DFT results

HSE06 gives neutral Cu on the As site (4-fold site) in Ca3Cu2Ni2As4 (space group P-3m1) (relative to the pure elements, supercell of 33 atoms) (remark: doubtful: it includes the strain energy of another functional's geometry) a formation energy of 2.3 eV.
BEEF-vdW predicts that a neutral Hf vacancy (site 2 of 2) in Hf3ZrN4 (space group P-6m2) (32-atom cell, from the pure elements) (remark: doubtful: it includes the strain energy of another functional's geometry) has a formation energy of 3.5 eV.
TM predicts that a neutral Ti vacancy (15-fold site) in Ti4N (space group Cmmm) (30-atom cell, Ti-rich) (remark: doubtful: it includes the strain energy of another functional's geometry) has a formation energy of 4.3 eV.
SG4 gives neutral Ge on the Sn site (site 2 of 2) in Sn3Ge2Se10 (space group P-1) (relative to the pure elements, supercell of 30 atoms) (remark: doubtful: it includes the strain energy of another functional's geometry) a formation energy of 0.8 eV.
r2SCAN+SOC gives a neutral Ti vacancy defect in Ti2PtSi2 (space group P4/mbm) (relative to the pure elements, supercell of 30 atoms) a formation energy of 2.3 eV.
vdW-DF3-opt2 gives a neutral Te vacancy (next to 1 Cd and 3 Mg) in Mg2Cd3S3Te2 (space group Cm) (30-atom cell, from the pure elements) (remark: doubtful: it includes the strain energy of another functional's geometry) a formation energy of 2.8 eV.
r2SCAN gives a neutral C vacancy defect in YFe2Ga2C (space group P4/mmm) (relative to the pure elements, supercell of 24 atoms) (remark: doubtful: the cells may be in different spin or electronic states, so their differences needn't come from the stated change) a formation energy of -0.6 eV.
r2SCAN+rVV10+SOC gives a neutral La vacancy in LaAgZn2 (space group Fm-3m) (32-atom cell, from the pure elements) (remark: doubtful) a formation energy of 1.0 eV.